formula; space group; case; functional; remark; result
Cu2Al; I4/mmm; -; DFT (PBEsol); -; "density of states within about 0.2 eV of the Fermi level 0.248 states/eV per atom; mean Fermi velocity 9.913 10⁵ m/s"
Co2Si3; P-3m1; -; revTPSS; -; density of states within about 0.2 eV of the Fermi level 0.307 states/eV per atom
Ru2LaZnGe2; P4mm; on the lattice of MgLaRu2Ge2; DFT (PBEsol); -; "density of states within about 0.2 eV of the Fermi level 0.424 states/eV per atom; Drude plasma energy (mean over directions) 2.811 eV; Drude plasma energy (in the basal plane) 2.882 eV; Drude plasma energy (along c) 2.664 eV; resistivity times mean free path, ρλ (mean over directions) 24.80 10⁻¹⁶ Ω m²; resistivity times mean free path, ρλ (in the basal plane) 22.61 10⁻¹⁶ Ω m²"
Mn2CoGa; F-43m; +3.6% biaxial strain in the (001) plane, other dimensions held; DFT (PBEsol); doubtful; "density of states within about 0.2 eV of the Fermi level 0.357 states/eV per atom; mean Fermi velocity 1.660 10⁵ m/s; spin polarisation near the Fermi level 66.92 %; largest spin moment on one atom 2.862 μB; energy relative to the unstrained cell 33.20 meV/atom; mean in-plane stress, positive in tension 11.77 GPa"